Calculated properties

YPd$_3$Al$_2$ (P6$_3$/mmc, #194), neutral interstitial carbon atom, supercell size: 36 atoms
functional: HSE06
mean density of states in a window of roughly ±0.4 eV centred on E$_F$: 0.349 states/eV per atom

TaMo2 (I4/mmm), Pb substituting for Mo, 1 in 18
functional: r2SCAN
a: 3.210 Å
unit cell dimension c: 9.674 Å
average bond length at the dopant site (8 nearest neighbors): 2.850 Å
ΔV/V (per-atom volumes): 1.801 %